Computed values

Calculations on CaCuBN (P4/nmm) with rev-vdW-DF2 yield a mean density of states in a window of roughly ±0.4 eV centred on EF of 0.260 states/eV per atom.
With HISS+SOC, we obtain for a neutral O interstitial in NaBaNb2O6 (Cmmm) (30-atom cell) a mean density of states in a window of roughly ±0.4 eV centred on EF of 0.101 states/eV per atom.